* Rb$_{2}$Bi$_{4}$O$_{11}$ (space group C2/m): r²SCAN net moment 0.00 μB per atom
* NaYMgMoO6 (space group Pc): r²SCAN net moment 0.00 μB per atom
* Ag2CoGeO4 (space group Pc): r²SCAN+U (remark: the magnetic order is undecided) net moment 0.00 μB per atom
* Sr$_{2}$ThIr$_{8}$PbGe$_{6}$Si$_{2}$ (space group P4/mmm): r²SCAN net moment 0.00 μB per atom
* Hf$_{3}$CuC$_{2}$ (space group P6$_{3}$/mmc): r²SCAN net moment 0.00 μB per atom
* BaGe$_{6}$N$_{8}$ (space group Imm2): r²SCAN net moment 0.00 μB per atom
* HgSbTeF7 (space group P-1): r²SCAN+rVV10 net moment 0.00 μB per atom
* Hf$_{13}$C$_{8}$P$_{3}$S$_{3}$ (space group P3m1): r²SCAN net moment 0.00 μB per atom
* MgAl3SnN5 (space group I-4): r²SCAN net moment 0.00 μB per atom
* FrSiON (space group Cmce): r²SCAN+D4 net moment 0.00 μB per atom
* Fe$_{9}$Zn (space group R-3m): r²SCAN net moment 2.34 μB per atom
* B$_{3}$AsP$_{2}$ (space group P3m1): r²SCAN+rVV10 net moment 0.00 μB per atom
* K$_{2}$Li$_{2}$NbAlAs$_{4}$ (space group C222): r²SCAN net moment 0.00 μB per atom
* MgIn$_{2}$Te$_{4}$ (space group I-4): r²SCAN+rVV10 net moment 0.00 μB per atom
* Ge26Te3Se (space group Pm): r²SCAN+rVV10 net moment 0.00 μB per atom
* Li$_{11}$GaMo$_{6}$O$_{24}$ (space group P1): HSE06 net moment 0.00 μB per atom
* Na$_{7}$GdBe$_{8}$AlO$_{4}$(AsO$_{4}$)$_{7}$ (space group C2): r²SCAN (remark: the magnetic order is undecided) net moment 0.12 μB per atom
* LiGeSiN3 (space group Cc): r²SCAN net moment 0.00 μB per atom
* MgAlO(BO$_{3}$) (space group Pmc2$_{1}$): r²SCAN net moment 0.00 μB per atom
* AlSi$_{2}$O$_{5}$F (space group P-1): r²SCAN+rVV10 net moment 0.00 μB per atom
* MoAlGe (space group F222): r²SCAN net moment 0.00 μB per atom
* K$_{3}$Rh$_{9}$In$_{3}$Sn$_{8}$ (space group R-3m): r²SCAN+rVV10 (remark: the magnetic order is undecided) net moment 0.03 μB per atom
* MgNi2Pt9Zn4 (space group Pmmm): r²SCAN net moment 0.00 μB per atom
* RuSn (space group P2$_{1}$3): r²SCAN net moment 0.00 μB per atom
* AlI<sub>5</sub>NbSe<sub>2</sub> (space group C2/m): rev-vdW-DF2 net moment 0.00 μB per atom
* Ti$_{3}$W (space group P2$_{1}$/m): r²SCAN net moment 0.00 μB per atom
* MgCr$_{2}$Pd$_{5}$Pt$_{4}$ (space group P4/mmm): r²SCAN net moment 0.00 μB per atom
* FeNi9Ga2 (space group P-3m1): r²SCAN net moment 0.61 μB per atom
* BaThSnO (space group P4/nmm): r²SCAN+rVV10 net moment 0.00 μB per atom
* BaSi (space group P2$_{1}$2$_{1}$2$_{1}$): r²SCANh net moment 0.00 μB per atom
* BiIn2O3F3 (space group P-1): r²SCAN net moment 0.00 μB per atom
* PO$_{2}$ (space group Pnma): HSE06+D3 net moment 0.00 μB per atom